DFT results

Calculations on Ni2RuInC (No. 123) with r2SCAN meta-GGA yield a bulk resistivity times mean free path along the axis where the product is largest of 19.5 ×10⁻¹⁶ Ω m².

Calculations on VZnAl2 (No. 119) with r2SCAN meta-GGA yield a bulk resistivity times mean free path along the axis where the product is largest of 19.9 ×10⁻¹⁶ Ω m² and a spin polarization P of the electric current of -94 %.

With r2SCAN meta-GGA, we obtain for HfPTe (No. 71) a bulk resistivity times mean free path along the axis where the product is largest of 214 ×10⁻¹⁶ Ω m².

With r2SCAN meta-GGA, we obtain for Ca8Ga2Al (C2/m) a bulk resistivity times mean free path along the axis where the product is largest of 151 ×10⁻¹⁶ Ω m² and a spin polarization P of the electric current of 53 %.

Calculations on SrIrPdGa2 (No. 119) with r2SCAN meta-GGA yield a bulk resistivity times mean free path along the axis where the product is largest of 19.2 ×10⁻¹⁶ Ω m².

Calculations on Zr2AsTe2 (No. 166) with r²SCAN+rVV10 yield a bulk resistivity times mean free path along the axis where the product is largest of 91.1 ×10⁻¹⁶ Ω m².

Calculations on Cu2NiAl (No. 123) with r2SCAN meta-GGA yield a bulk resistivity times mean free path along the axis where the product is largest of 8.73 ×10⁻¹⁶ Ω m².

With r2SCAN meta-GGA, we obtain for Ca2Ga3Al (No. 8) a bulk resistivity times mean free path along the axis where the product is largest of 38.0 ×10⁻¹⁶ Ω m².